Computed values

monolayer PtSe2 on a polar monolayer of CuBiP2Se6 (√3×√3 on 1×1 cells, rotated by 30°, the polar layer strained to fit) was studied in r²SCAN+rVV10 (remark: not checked against measurements), where its biaxial strain in the CuBiP2Se6 layer equals -2.62 %, its absolute electrostatic potential step across an isolated CuBiP2Se6 layer on this lattice equals 0.306 V and its biaxial strain in the PtSe2 layer equals 0.00 %.